Simulation summary

Q: What does r²SCAN+SOC give for BaSe3 in P-421m?
A: The spin-splitting energy ΔE (VB) is 0.00 meV and the conduction band spin-splitting energy is 1 meV.

Q: What does r²SCAN+SOC give for NaSbF4 in P21/c?
A: The spin-splitting energy ΔE (VB) is 0.00 meV, the coefficient α of the SOC-induced valence-band spin splitting is 0.00 eV Å, the conduction band spin-splitting energy is 0.00 meV and the conduction-band spin-splitting constant α is 0.00 eV Å.

Q: What does r²SCAN+SOC give for ordered K0.75Na0.25Br in Cmmm?
A: The spin-splitting energy ΔE (VB) is 0.00 meV, the coefficient α of the SOC-induced valence-band spin splitting is 0.00 eV Å, the conduction band spin-splitting energy is 0.00 meV and the conduction-band spin-splitting constant α is 0.00 eV Å.

Task: estimate the r²SCAN+SOC result for BaSbO2I in Cmcm.
Answer: spin-splitting energy ΔE (VB) 0.00 meV, coefficient α of the SOC-induced valence-band spin splitting 0.00 eV Å, conduction band spin-splitting energy 0.00 meV and conduction-band spin-splitting constant α 0.00 eV Å

Task: estimate the r²SCAN+SOC result for BaZrF6 in R-3.
Answer: spin-splitting energy ΔE (VB) 0.00 meV, coefficient α of the SOC-induced valence-band spin splitting 0.00 eV Å, conduction band spin-splitting energy 0.00 meV and conduction-band spin-splitting constant α 0.00 eV Å

Task: estimate the r²SCAN+SOC result for NH4NaLi2(SO4)2 in C2.
Answer: spin-splitting energy ΔE (VB) 1 meV and conduction band spin-splitting energy 0.00 meV

Task: estimate the r²SCAN+SOC result for NaBa4Ga2B8O18Br3 in P42nm.
Answer: spin-splitting energy ΔE (VB) 0.00 meV and conduction band spin-splitting energy 0.00 meV

Q: What does r²SCAN+SOC give for K3Tl(SO4)2 in P-3m1?
A: The spin-splitting energy ΔE (VB) is 0.00 meV, the coefficient α of the SOC-induced valence-band spin splitting is 0.00 eV Å, the conduction band spin-splitting energy is 0.00 meV and the conduction-band spin-splitting constant α is 0.00 eV Å.

Task: estimate the r²SCAN+SOC result for AuAlTe2 in I-42m.
Answer: spin-splitting energy ΔE (VB) 35 meV, conduction band spin-splitting energy 6 meV and conduction-band spin-splitting constant α 0.30 eV Å

Task: estimate the r²SCAN+SOC result for GaF2 in C2/c.
Answer: spin-splitting energy ΔE (VB) 0.00 meV, coefficient α of the SOC-induced valence-band spin splitting 0.00 eV Å, conduction band spin-splitting energy 0.00 meV and conduction-band spin-splitting constant α 0.00 eV Å

Task: estimate the r²SCAN+SOC result for Bi2Sn3S8 in C2/m.
Answer: spin-splitting energy ΔE (VB) 0.00 meV, coefficient α of the SOC-induced valence-band spin splitting 0.00 eV Å, conduction band spin-splitting energy 0.00 meV and conduction-band spin-splitting constant α 0.00 eV Å

Q: What does r²SCAN+SOC give for C13H13N3O5 in P-1?
A: The spin-splitting energy ΔE (VB) is 0.00 meV, the coefficient α of the SOC-induced valence-band spin splitting is 0.00 eV Å, the conduction band spin-splitting energy is 0.00 meV and the conduction-band spin-splitting constant α is 0.00 eV Å.